Computed values

tetragonal rutile stannic oxide, N_O, charge +3, spin 1, about C1 symmetry, nucleus: Sn with 6 O at 1.98 to 2.31 Å, 2.99 Å from the atom with the most spin; HSE06 (remark: this charge is never the stable one; the isotropic part lacks core polarization); isotropic ¹¹⁹Sn hyperfine coupling a: -67.3 MHz; axial ¹¹⁹Sn hyperfine coupling b (A∥ = a + 2b): -8.85 MHz